DFT results

| Crystal | Space group | Case | Theory | Remark | Result |
|---|---|---|---|---|---|
| Pb | Fm-3m | twin lamella three spacings thick on (111), both faces together | PBEsol on r²SCAN geometries | not checked against measurements | fault energy per unit area 40.8 mJ/m² |
| CdTe (cadmium telluride) | F-43m, No. 216 | APB on (110), translated parallel to the fault from the ideal position, compressed 3% perpendicular to it at constant stress, mechanical work included | HSE06 on r²SCAN geometries | not checked against measurements | fault energy per unit area 1028 mJ/m² |
| ZnTe | F-43m | intrinsic stacking fault on (111), under 2% compressive biaxial strain in the plane | HSE06 on r²SCAN geometries | not checked against measurements | fault energy per unit area 12.2 mJ/m² |
| Ru (ruthenium metal) | P63/mmc, No. 194 | (10-11) CTB | PBEsol on r²SCAN geometries | not checked against measurements | fault energy per unit area 617 mJ/m² |
| SiC | P63mc | single Shockley stacking fault (4,2) on (0001), 6H polytype, Zhdanov numbers counted towards the Si face, under 2% tensile biaxial strain in the plane | LDA on r²SCAN geometries | not checked against measurements | fault energy per unit area 2.7 mJ/m² |
| the intrinsic stacking fault on (111) in a random zinc-blende Ga0.667In0.333As alloy | - | without segregation | PBEsol on r²SCAN geometries | the same calculation in r2SCAN missed its lab check | fault energy 38.5 mJ/m² |
| ZnSe | F-43m | intrinsic stacking fault on (111), with 2×10²⁰ free electrons per cm³ | LDA on r²SCAN geometries | not checked against measurements | fault energy per unit area 25.2 mJ/m² |
| I2 stacking fault on (0001) in a random wurtzite Al0.75Sc0.25N alloy | - | local composition same as the bulk alloy (unsegregated) | DFT-r2SCAN | this method missed its lab check | fault energy 412 mJ/m² |